Relaxed structures from a DFT study of B on Ga's site at the threading edge (a-type) dislocation in GaN (P63mc)

They can include metastable forms and reference structures, such as a clean host or a free molecule. Learned potentials proposed many of the starting structures, and made any amorphous part.

The defect in the dipole's cell (BGa339N340, charge -2), relaxed in r2SCAN:
680
Lattice="27.1054 0 -0.0001 1.511 27.6512 -0.0001 0 0 10.3674" pbc="T T T"
Ga 19.524 1.54 0.001
Ga 16.199 1.596 0.001
Ga 22.859 1.596 0.002
Ga 12.833 1.755 0.004
Ga 26.247 1.754 0.004
Ga 2.556 1.938 0.004
Ga 9.435 1.942 0.004
Ga 5.999 2.122 0.002
Ga 17.887 4.286 0.001
Ga 21.162 4.277 0.001
Ga 14.601 4.377 0
Ga 24.463 4.355 0
Ga 0.708 4.513 -0.001
Ga 4.121 4.738 0.006
Ga 7.872 4.75 0.006
Ga 19.524 7.017 0.001
Ga 22.717 7.042 0
Ga 16.339 7.075 0.001
Ga 13.173 7.207 0
Ga 25.906 7.154 -0.001
Ga 1.942 7.358 0.001
Ga 10.047 7.397 0.002
Ga 17.976 9.817 0.002
Ga 21.072 9.787 0
Ga 14.915 9.948 0.004
Ga 24.159 9.867 0.002
Ga 11.899 10.129 0.006
Ga 27.188 10.056 0.004
Ga 3.009 10.38 0.001
Ga 8.97 10.413 0.003
Ga 16.502 12.708 0
Ga 25.579 12.783 0
Ga 13.504 12.899 0.003
Ga 1.436 13.066 0.003
Ga 10.528 13.122 0.006
Ga 4.447 13.268 0.005
Ga 7.513 13.286 0.007
Ga 15.082 15.67 0
Ga 26.969 15.78 0
Ga 12.082 15.862 0.007
Ga 2.887 15.978 0.007
Ga 9.046 16.013 0.01
Ga 5.965 16.056 0.009
Ga 19.659 18.161 -0.001
Ga 25.312 18.487 0.004
Ga 13.706 18.602 0.009
Ga 1.261 18.687 0.007
Ga 10.625 18.745 0.01
Ga 4.373 18.796 0.009
Ga 7.505 18.815 0.009
Ga 18.923 21.052 0.039
Ga 23.173 21.113 0.017
Ga 26.492 21.333 0.003
Ga 12.343 21.443 0.006
Ga 2.654 21.49 0.005
Ga 9.119 21.541 0.007
Ga 5.893 21.559 0.006
Ga 17.551 23.85 0.003
Ga 24.544 23.899 0.005
Ga 14.154 24.064 0.005
Ga 27.949 24.099 0.004
Ga 4.199 24.245 0.004
Ga 10.814 24.224 0.004
Ga 7.509 24.285 0.005
Ga 19.356 26.467 -0.001
Ga 22.721 26.477 0.001
Ga 15.958 26.635 0.005
Ga 26.14 26.66 0.005
Ga 2.444 26.844 0.005
Ga 12.564 26.83 0.004
Ga 5.838 26.995 0.004
Ga 9.182 26.991 0.004
N 17.978 9.822 1.947
N 21.075 9.79 1.945
N 24.164 9.873 1.946
N 27.207 10.062 1.947
N 3.034 10.379 1.93
N 8.943 10.414 1.932
N 5.988 10.65 1.909
N 19.523 12.579 1.932
N 22.562 12.61 1.932
N 16.505 12.717 1.94
N 25.574 12.79 1.938
N 13.506 12.911 1.948
N 1.432 13.072 1.941
N 10.531 13.131 1.945
N 4.436 13.293 1.937
N 7.525 13.312 1.938
N 21.013 15.346 1.903
N 18.054 15.471 1.914
N 24.006 15.502 1.92
N 15.075 15.68 1.942
N 26.968 15.791 1.939
N 12.083 15.876 1.948
N 2.882 15.992 1.944
N 9.054 16.029 1.948
N 5.967 16.068 1.948
N 22.436 18.193 1.874
N 19.564 18.313 1.919
N 16.674 18.431 1.926
N 25.346 18.507 1.933
N 13.675 18.618 1.948
N 1.278 18.697 1.946
N 23.356 21.143 1.929
N 15.517 21.28 1.941
N 26.562 21.34 1.944
N 19.523 1.521 1.967
N 16.2 1.576 1.968
N 22.858 1.572 1.968
N 12.831 1.732 1.969
N 26.254 1.732 1.968
N 2.564 1.917 1.972
N 9.429 1.923 1.972
N 6 2.091 1.979
N 17.885 4.274 1.963
N 21.164 4.264 1.963
N 24.471 4.339 1.965
N 14.594 4.365 1.965
N 0.73 4.501 1.968
N 11.252 4.528 1.97
N 4.17 4.712 1.977
N 7.824 4.725 1.978
N 19.525 7.012 1.956
N 22.731 7.037 1.957
N 16.326 7.073 1.958
N 13.126 7.209 1.961
N 25.952 7.152 1.959
N 2.091 7.366 1.958
N 9.897 7.407 1.96
N 5.211 7.798 1.958
N 6.781 7.806 1.959
N 14.908 9.956 1.951
N 11.878 10.14 1.951
N 4.38 18.802 1.951
N 7.506 18.82 1.953
N 10.616 18.756 1.952
N 18.785 20.931 1.971
N 12.314 21.446 1.955
N 2.681 21.487 1.954
N 9.112 21.539 1.958
N 5.9 21.554 1.958
N 21.044 23.612 1.978
N 17.55 23.798 1.969
N 24.574 23.893 1.967
N 14.14 24.05 1.965
N 27.969 24.085 1.963
N 4.207 24.229 1.964
N 10.808 24.211 1.965
N 7.51 24.273 1.965
N 19.357 26.438 1.971
N 22.718 26.448 1.972
N 15.96 26.604 1.97
N 26.15 26.639 1.968
N 2.451 26.821 1.967
N 12.561 26.809 1.968
N 5.837 26.974 1.971
N 9.184 26.971 1.971
Ga 21.006 17.174 2.546
Ga 17.855 0.645 2.593
Ga 21.194 0.653 2.593
Ga 14.489 0.796 2.595
Ga 24.587 0.82 2.596
Ga 0.89 1.003 2.598
Ga 11.095 0.995 2.597
Ga 4.311 1.175 2.596
Ga 7.686 1.173 2.595
Ga 16.224 3.423 2.595
Ga 19.523 3.368 2.594
Ga 22.83 3.417 2.595
Ga 12.893 3.574 2.596
Ga 26.184 3.567 2.596
Ga 2.482 3.755 2.601
Ga 9.507 3.765 2.601
Ga 5.998 3.968 2.602
Ga 17.912 6.119 2.595
Ga 21.135 6.107 2.594
Ga 14.693 6.211 2.596
Ga 24.37 6.181 2.595
Ga 0.524 6.338 2.595
Ga 11.457 6.371 2.596
Ga 3.815 6.535 2.598
Ga 8.179 6.551 2.599
Ga 16.406 8.919 2.597
Ga 19.521 8.856 2.595
Ga 22.646 8.88 2.595
Ga 25.749 8.993 2.598
Ga 13.329 9.056 2.599
Ga 1.694 9.194 2.601
Ga 10.294 9.242 2.603
Ga 4.608 9.556 2.597
Ga 7.377 9.569 2.597
Ga 21.054 11.629 2.589
Ga 17.982 11.663 2.592
Ga 24.118 11.716 2.591
Ga 14.952 11.807 2.595
Ga 27.139 11.911 2.594
Ga 11.948 11.995 2.598
Ga 3 12.203 2.598
Ga 8.972 12.238 2.599
Ga 5.984 12.408 2.599
Ga 19.508 14.411 2.58
Ga 22.552 14.447 2.578
Ga 16.515 14.565 2.586
Ga 25.557 14.636 2.588
Ga 13.526 14.764 2.596
Ga 1.423 14.909 2.595
Ga 10.528 14.967 2.599
Ga 4.439 15.101 2.6
Ga 7.503 15.119 2.601
Ga 18.084 17.309 2.588
Ga 23.948 17.348 2.581
Ga 15.131 17.53 2.594
Ga 26.908 17.634 2.595
Ga 12.114 17.718 2.599
Ga 2.849 17.818 2.598
Ga 5.947 17.891 2.6
Ga 9.049 17.855 2.6
B 19.711 19.787 2.626
Ga 21.851 20.009 2.639
Ga 17.034 20.231 2.612
Ga 25.005 20.321 2.586
Ga 13.873 20.45 2.587
Ga 28.205 20.523 2.586
Ga 4.305 20.63 2.593
Ga 10.693 20.587 2.593
Ga 7.503 20.651 2.595
Ga 19.228 22.766 2.595
Ga 22.915 22.895 2.598
Ga 15.774 23.086 2.59
Ga 26.323 23.147 2.589
Ga 2.566 23.312 2.592
Ga 12.437 23.273 2.592
Ga 5.867 23.386 2.594
Ga 9.147 23.372 2.594
Ga 21.035 25.501 2.592
Ga 17.626 25.647 2.588
Ga 24.478 25.714 2.593
Ga 14.217 25.879 2.593
Ga 27.89 25.911 2.594
Ga 10.843 26.05 2.594
Ga 4.171 26.066 2.594
Ga 7.51 26.114 2.595
N 19.457 19.691 4.078
N 17.915 6.121 4.549
N 21.129 6.111 4.548
N 14.715 6.21 4.549
N 24.347 6.184 4.548
N 0.445 6.329 4.546
N 11.537 6.358 4.547
N 3.56 6.494 4.527
N 8.439 6.51 4.528
N 19.517 8.842 4.54
N 16.405 8.902 4.541
N 22.641 8.866 4.539
N 13.341 9.034 4.542
N 25.736 8.974 4.539
N 1.66 9.169 4.537
N 10.333 9.217 4.54
N 4.537 9.539 4.509
N 7.452 9.553 4.51
N 17.969 11.631 4.531
N 21.054 11.599 4.528
N 24.132 11.683 4.53
N 14.932 11.77 4.537
N 27.156 11.88 4.535
N 11.938 11.97 4.542
N 3.001 12.192 4.529
N 8.976 12.229 4.532
N 5.987 12.369 4.52
N 19.497 14.356 4.512
N 22.577 14.387 4.51
N 16.472 14.501 4.524
N 25.595 14.589 4.525
N 13.504 14.735 4.539
N 1.444 14.888 4.534
N 10.515 14.95 4.54
N 4.452 15.079 4.534
N 7.496 15.098 4.536
N 21.036 17.054 4.457
N 18.008 17.178 4.503
N 24.025 17.262 4.502
N 15.105 17.503 4.536
N 26.942 17.609 4.534
N 12.095 17.699 4.544
N 2.867 17.803 4.54
N 9.039 17.842 4.544
N 5.95 17.881 4.543
N 22.272 19.877 4.486
N 25.15 20.334 4.528
N 1.154 20.527 4.542
N 13.808 20.452 4.545
N 4.321 20.634 4.548
N 10.668 20.587 4.549
N 7.5 20.653 4.55
N 17.852 0.677 4.561
N 21.198 0.687 4.561
N 14.48 0.837 4.559
N 24.591 0.86 4.559
N 0.893 1.04 4.561
N 11.09 1.03 4.561
N 4.317 1.213 4.566
N 7.679 1.209 4.567
N 16.224 3.443 4.557
N 19.522 3.387 4.556
N 22.829 3.439 4.556
N 12.897 3.594 4.558
N 26.178 3.59 4.557
N 2.471 3.773 4.565
N 9.518 3.78 4.566
N 5.999 4.031 4.578
N 16.874 20.267 4.553
N 19.193 22.901 4.555
N 22.92 22.977 4.564
N 15.752 23.142 4.56
N 26.34 23.196 4.558
N 2.577 23.342 4.556
N 12.423 23.3 4.558
N 5.87 23.406 4.556
N 9.141 23.39 4.556
N 21.038 25.546 4.569
N 17.608 25.716 4.556
N 24.486 25.769 4.559
N 14.204 25.926 4.558
N 27.899 25.957 4.558
N 4.179 26.102 4.56
N 7.509 26.141 4.56
N 10.833 26.084 4.561
Ga 4.884 7.717 5.093
Ga 7.11 7.728 5.094
Ga 19.594 18.129 5.064
Ga 22.442 18.179 5.13
Ga 18.676 21.041 5.069
Ga 23.405 21.118 5.146
Ga 19.524 1.537 5.184
Ga 16.199 1.595 5.184
Ga 22.859 1.595 5.185
Ga 12.832 1.756 5.186
Ga 26.249 1.757 5.187
Ga 2.558 1.94 5.188
Ga 9.434 1.944 5.187
Ga 5.999 2.124 5.185
Ga 17.887 4.285 5.184
Ga 21.162 4.276 5.184
Ga 14.601 4.376 5.184
Ga 24.463 4.354 5.183
Ga 0.709 4.514 5.182
Ga 11.272 4.537 5.182
Ga 4.122 4.739 5.19
Ga 7.872 4.751 5.19
Ga 19.524 7.016 5.184
Ga 22.717 7.041 5.183
Ga 16.339 7.073 5.184
Ga 13.172 7.204 5.183
Ga 25.906 7.153 5.183
Ga 1.943 7.357 5.185
Ga 10.047 7.396 5.185
Ga 17.976 9.813 5.185
Ga 21.073 9.785 5.184
Ga 14.912 9.941 5.187
Ga 24.159 9.865 5.185
Ga 11.897 10.127 5.189
Ga 27.19 10.052 5.187
Ga 3.009 10.379 5.185
Ga 8.969 10.412 5.186
Ga 5.989 10.575 5.175
Ga 19.52 12.562 5.178
Ga 22.571 12.592 5.177
Ga 16.491 12.689 5.182
Ga 25.583 12.774 5.182
Ga 13.501 12.894 5.186
Ga 1.437 13.063 5.185
Ga 10.526 13.121 5.189
Ga 4.447 13.267 5.189
Ga 7.512 13.285 5.19
Ga 21.029 15.31 5.158
Ga 18.032 15.41 5.179
Ga 24.019 15.481 5.171
Ga 15.075 15.663 5.179
Ga 26.972 15.777 5.179
Ga 12.077 15.861 5.189
Ga 2.89 15.976 5.189
Ga 9.044 16.012 5.193
Ga 5.965 16.055 5.192
Ga 16.706 18.42 5.164
Ga 25.33 18.499 5.161
Ga 13.681 18.607 5.187
Ga 1.277 18.69 5.186
Ga 10.613 18.746 5.192
Ga 4.379 18.797 5.191
Ga 7.503 18.815 5.192
Ga 15.451 21.305 5.201
Ga 26.602 21.354 5.184
Ga 2.692 21.497 5.187
Ga 9.105 21.544 5.19
Ga 12.293 21.452 5.189
Ga 5.9 21.561 5.19
Ga 21.054 23.631 5.184
Ga 17.535 23.86 5.181
Ga 24.566 23.918 5.186
Ga 14.136 24.084 5.186
Ga 27.966 24.116 5.186
Ga 10.805 24.232 5.188
Ga 4.206 24.252 5.187
Ga 7.509 24.29 5.188
Ga 19.356 26.458 5.18
Ga 22.722 26.47 5.181
Ga 15.955 26.64 5.184
Ga 26.146 26.668 5.187
Ga 12.559 26.838 5.187
Ga 2.449 26.851 5.188
Ga 5.839 26.999 5.187
Ga 9.18 26.995 5.187
N 19.569 18.133 7
N 18.56 21.134 7.033
N 19.524 1.524 7.15
N 17.885 4.275 7.147
N 21.165 4.264 7.146
N 24.472 4.338 7.148
N 14.593 4.366 7.149
N 19.525 7.011 7.14
N 22.732 7.035 7.14
N 16.326 7.072 7.142
N 13.125 7.208 7.145
N 25.953 7.15 7.142
N 2.092 7.365 7.141
N 9.896 7.408 7.143
N 5.212 7.798 7.143
N 6.781 7.806 7.143
N 17.977 9.819 7.131
N 21.076 9.786 7.128
N 24.167 9.867 7.129
N 14.907 9.952 7.135
N 11.878 10.14 7.135
N 27.209 10.058 7.131
N 3.035 10.378 7.114
N 8.943 10.414 7.116
N 5.989 10.649 7.093
N 19.524 12.568 7.114
N 22.568 12.596 7.114
N 16.5 12.706 7.125
N 25.58 12.78 7.122
N 13.506 12.911 7.132
N 1.435 13.069 7.124
N 10.531 13.131 7.129
N 4.437 13.293 7.12
N 7.525 13.311 7.122
N 21.03 15.313 7.083
N 18.042 15.435 7.114
N 24.023 15.478 7.106
N 15.076 15.68 7.124
N 26.975 15.786 7.122
N 12.082 15.876 7.132
N 2.887 15.991 7.128
N 9.054 16.028 7.132
N 5.969 16.067 7.131
N 22.488 18.127 7.063
N 16.679 18.438 7.113
N 25.372 18.506 7.11
N 13.673 18.621 7.132
N 1.293 18.7 7.129
N 4.386 18.803 7.135
N 7.508 18.821 7.137
N 10.615 18.756 7.137
N 23.526 21.193 7.103
N 12.297 21.45 7.144
N 26.619 21.354 7.141
N 2.7 21.492 7.141
N 9.108 21.541 7.144
N 5.905 21.556 7.143
N 14.127 24.064 7.148
N 27.977 24.094 7.147
N 4.21 24.233 7.149
N 10.804 24.215 7.149
N 7.51 24.275 7.15
N 16.199 1.579 7.152
N 22.859 1.574 7.151
N 12.826 1.739 7.152
N 26.255 1.733 7.152
N 2.565 1.918 7.155
N 9.427 1.926 7.156
N 5.999 2.092 7.163
N 0.731 4.501 7.152
N 11.25 4.53 7.153
N 4.17 4.712 7.161
N 7.823 4.726 7.162
N 15.457 21.306 7.155
N 21.038 23.618 7.16
N 17.511 23.867 7.15
N 24.585 23.909 7.152
N 19.355 26.446 7.154
N 22.72 26.452 7.154
N 15.947 26.625 7.151
N 26.153 26.644 7.152
N 2.453 26.824 7.152
N 12.556 26.815 7.152
N 5.837 26.976 7.155
N 9.183 26.973 7.155
Ga 19.928 19.952 7.584
Ga 22.161 19.972 7.571
Ga 21.024 17.13 7.717
Ga 18.077 17.277 7.739
Ga 17.857 0.652 7.776
Ga 21.194 0.656 7.776
Ga 14.482 0.809 7.779
Ga 24.588 0.823 7.78
Ga 0.891 1.005 7.782
Ga 11.092 0.999 7.782
Ga 4.311 1.176 7.78
Ga 7.685 1.174 7.78
Ga 16.224 3.426 7.778
Ga 19.523 3.37 7.778
Ga 22.83 3.418 7.778
Ga 12.891 3.579 7.78
Ga 26.185 3.568 7.78
Ga 2.483 3.756 7.785
Ga 9.506 3.767 7.785
Ga 5.998 3.969 7.786
Ga 17.912 6.119 7.779
Ga 21.135 6.107 7.778
Ga 14.692 6.211 7.779
Ga 24.371 6.18 7.778
Ga 0.525 6.338 7.779
Ga 11.456 6.372 7.78
Ga 3.816 6.535 7.782
Ga 8.178 6.552 7.783
Ga 16.406 8.918 7.781
Ga 19.521 8.854 7.779
Ga 22.647 8.877 7.779
Ga 25.751 8.99 7.782
Ga 13.328 9.055 7.784
Ga 1.696 9.192 7.785
Ga 10.293 9.243 7.787
Ga 4.609 9.555 7.781
Ga 7.378 9.569 7.781
Ga 21.055 11.623 7.772
Ga 17.982 11.659 7.776
Ga 24.123 11.707 7.775
Ga 14.948 11.801 7.781
Ga 27.145 11.905 7.779
Ga 11.947 11.995 7.781
Ga 3.002 12.202 7.781
Ga 8.972 12.238 7.783
Ga 5.985 12.407 7.783
Ga 19.515 14.397 7.762
Ga 22.564 14.426 7.761
Ga 16.502 14.549 7.775
Ga 25.573 14.62 7.772
Ga 13.525 14.765 7.777
Ga 1.43 14.906 7.778
Ga 10.528 14.967 7.783
Ga 4.442 15.1 7.784
Ga 7.504 15.118 7.785
Ga 24.004 17.31 7.752
Ga 15.132 17.533 7.77
Ga 26.929 17.629 7.77
Ga 12.113 17.717 7.781
Ga 2.858 17.816 7.781
Ga 5.95 17.89 7.784
Ga 9.05 17.854 7.784
Ga 16.979 20.262 7.753
Ga 25.105 20.32 7.775
Ga 13.844 20.45 7.785
Ga 1.133 20.523 7.78
Ga 4.314 20.631 7.781
Ga 10.685 20.587 7.782
Ga 7.504 20.651 7.782
Ga 19.161 22.859 7.751
Ga 22.931 22.911 7.768
Ga 15.76 23.113 7.774
Ga 26.332 23.159 7.771
Ga 2.57 23.316 7.776
Ga 12.432 23.278 7.777
Ga 5.869 23.388 7.779
Ga 9.145 23.374 7.779
Ga 21.037 25.511 7.768
Ga 17.61 25.69 7.777
Ga 24.481 25.725 7.779
Ga 14.211 25.89 7.779
Ga 27.893 25.916 7.78
Ga 4.172 26.068 7.779
Ga 7.51 26.115 7.779
Ga 10.841 26.052 7.779
N 21.018 17.043 9.647
N 20.265 19.869 9.624
N 21.825 19.882 9.635
N 17.851 0.682 9.745
N 21.199 0.69 9.744
N 14.48 0.834 9.744
N 24.589 0.854 9.744
N 0.891 1.035 9.746
N 11.092 1.025 9.746
N 16.223 3.444 9.74
N 19.522 3.389 9.74
N 22.83 3.44 9.74
N 12.897 3.594 9.742
N 26.178 3.588 9.741
N 2.47 3.771 9.749
N 17.915 6.123 9.733
N 21.129 6.113 9.732
N 14.715 6.211 9.733
N 24.347 6.184 9.732
N 0.445 6.329 9.729
N 11.538 6.359 9.731
N 3.56 6.494 9.711
N 8.439 6.51 9.713
N 19.517 8.845 9.724
N 16.406 8.905 9.725
N 22.641 8.868 9.723
N 13.344 9.038 9.727
N 25.736 8.976 9.723
N 1.658 9.171 9.721
N 10.334 9.219 9.724
N 4.537 9.54 9.693
N 7.452 9.553 9.694
N 17.97 11.636 9.715
N 21.054 11.603 9.712
N 24.132 11.685 9.715
N 14.941 11.783 9.723
N 27.151 11.887 9.72
N 11.942 11.973 9.726
N 2.999 12.194 9.713
N 8.977 12.23 9.716
N 5.987 12.37 9.704
N 19.499 14.36 9.693
N 22.578 14.389 9.694
N 16.496 14.535 9.713
N 25.583 14.606 9.711
N 13.515 14.742 9.722
N 1.44 14.891 9.717
N 10.52 14.953 9.724
N 4.45 15.082 9.719
N 7.497 15.1 9.72
N 18.103 17.271 9.68
N 23.984 17.301 9.683
N 15.145 17.514 9.716
N 26.919 17.615 9.715
N 12.115 17.703 9.728
N 2.856 17.806 9.725
N 9.046 17.844 9.729
N 5.948 17.883 9.728
N 17.146 20.254 9.719
N 24.943 20.31 9.73
N 13.899 20.445 9.741
N 28.189 20.523 9.736
N 4.3 20.634 9.736
N 10.699 20.587 9.737
N 7.503 20.653 9.736
N 19.218 22.899 9.74
N 22.869 22.959 9.737
N 15.783 23.126 9.741
N 26.31 23.177 9.738
N 2.565 23.334 9.74
N 12.438 23.291 9.741
N 5.867 23.403 9.74
N 9.146 23.387 9.741
N 21.038 25.564 9.747
N 17.614 25.713 9.748
N 24.475 25.754 9.746
N 14.212 25.913 9.744
N 27.891 25.945 9.744
N 4.176 26.096 9.745
N 7.509 26.137 9.744
N 10.837 26.077 9.745
N 4.316 1.21 9.751
N 7.68 1.206 9.751
N 9.519 3.778 9.75
N 5.999 4.029 9.762
Ga 4.883 7.717 10.277
Ga 7.11 7.728 10.278
Ga 21.03 15.299 10.348
Ga 18.062 15.455 10.35
Ga 22.403 18.147 10.345
Ga 11.273 4.538 10.366
Ga 5.989 10.575 10.359
Ga 19.519 12.566 10.364
Ga 22.571 12.593 10.364
Ga 24.006 15.495 10.36
Ga 16.742 18.424 10.362
Ga 15.595 21.274 10.365
Ga 21.043 23.669 10.366
